crystal, symmetry, case, method, result
TiCoB3, Cmcm, -, HSE, DOS within ~0.4 eV of EF 0.135 states/eV per atom
tetragonal SnNi₂Co₂U, P-4m2, 2 + 2 superlattice, GGA-PBEsol, DOS within ~0.4 eV of EF 1.358 states/eV per atom; degree of spin polarisation around EF -28.39 %; max. atomic spin moment ms 0.800 μ_B
TiRu3Al2, Cmmm, -, GGA-PBEsol, DOS within ~0.4 eV of EF 0.705 states/eV per atom
orthorhombic ordered ZrSi₀.₅Ge₀.₅, Pmc2₁, 1 + 1 superlattice, SCAN, DOS within ~0.4 eV of EF 0.288 states/eV per atom
orthorhombic PbSnAuSr, Amm2, 1 + 1 superlattice, GGA-PBEsol, DOS within ~0.4 eV of EF 0.383 states/eV per atom
tetragonal Cu₆PtNi, I4mm, 1 + 1 superlattice, LAK, DOS within ~0.4 eV of EF 0.370 states/eV per atom
orthorhombic NiCuCo₂Mo₄, Pmm2, 2 + 2 superlattice, HSE, DOS within ~0.4 eV of EF 0.571 states/eV per atom
rhombohedral ZnTi₂N, R-3m, -, WC, DOS within ~0.4 eV of EF 0.598 states/eV per atom
tetragonal Pd₄Nb, I4/m, -, r²SCAN, DOS within ~0.4 eV of EF 0.728 states/eV per atom
tetragonal CoFeNbMg, P4/mmm, 2 + 2 superlattice, mBEEF, DOS within ~0.4 eV of EF 0.392 states/eV per atom
monoclinic MgGaZn₂, C2/m, -, GGA-PBEsol, DOS within ~0.4 eV of EF 0.321 states/eV per atom; Hill shear modulus 16.04 GPa; VRH-averaged elastic modulus E 44.34 GPa; largest normal-mode wavenumber at the simulation cell's Brillouin-zone center 276.4 1/cm; Poisson's ratio (Voigt–Reuss–Hill average) 0.382; vL (polycrystal) 3.841 km s⁻¹
cubic Ti, Im-3m, -, GGA-PBEsol, DOS within ~0.4 eV of EF 2.180 states/eV per atom